DFT results

compound & symmetry & case & method & result \\
\hline
K3Fe2Co10As36 & P-3 & interstitial H & r²SCAN & binding energy of an extra hydrogen atom to the host lattice -1.07 eV; effective volume of one added hydrogen atom 5.4 Å^3; change in total magnetization of the cell upon insertion of one H atom 1.96 μB \\
monoclinic ordered Ga$_{0.2}$Al$_{0.8}$P & P2$_1$ & - & r²SCAN & volume per atom 20.5 Å³/atom \\